First-principles data

crystal  symmetry  method  remark  formation energy [eV atom⁻¹]
NaCoF6  No. 148  r2SCAN+rVV10  -  -2.02
CsAgPbF6  No. 149  AM05  -  -1.96
Ta4Pt3  No. 191  PBEsol  -  -0.49
Ba3Hg2Cd2As4  P-3m1  r2SCAN  -  -0.79
MoTa3Nb2C3  No. 156  MS2  doubtful: it includes the strain energy of another functional's geometry  -0.49
InBiS  No. 11  PBEsol  -  -0.29
RuSn4P4  No. 1  PBEsol  -  -0.18
Zn2Cd2OTe3  C2  r2SCAN  -  -0.68
InPS2Se2  No. 1  PBEsol  -  -0.32
MgPt5  No. 65  HSE06  -  -0.49
FrKBrCl  No. 10  r2SCAN  -  -2.10
PbGe9  No. 160  PBEsol  -  0.09
IrPdSi2  Pmc21  optB86b-vdW  -  -0.62
TaNb2Cr2Mo  No. 65  r2SCAN  -  0.17
NbWVC3  No. 8  BEEF-vdW  doubtful: it includes the strain energy of another functional's geometry  -0.13
Mg2Cd  C2/c  LDA  -  -0.10